First-principles data

At the r2SCAN+rVV10 level, the (211) surface of Pb3SiTe4 (Pm-3m) (remark: perhaps lowered by a distortion) shows a γ_surf of 0.32 J/m^2.

At the the relaxation of a second structure type (r2SCAN) level, NiRhAs (P4/nmm) shows a computed E_g^KS(half-Heusler) − E_g^KS(initial phase) of 0.00 eV and a relative change in volume on going to the half-Heusler phase of 2.0 %.